Computed values

Task: estimate the DFT (PBEsol) result for KLaIrO$_{4}$ (#107) (under biaxial strain of +0.75% in the (110) plane).
Answer: average volume per atom 13.7 Å³ per atom